- second transition state in the aqueous cleavage of the Si-O bond of SiF3-OSi(OH)3 (a cluster model of SiO2) by HF2⁻ with NH4⁺, 3 further explicit waters, etchant at 1 mol/L, its parts already together, associative path; at this point: Si-F forms and H transfer: B3LYP-D4/C-PCM internuclear distance of the scissile Si–O bond to the leaving group 1.702 Å, imaginary frequency (absolute value) 114 cm-1, interatomic distance r(Si-F) for the developing bond 2.564 Å, forming bond–leaving group bond angle 78 degrees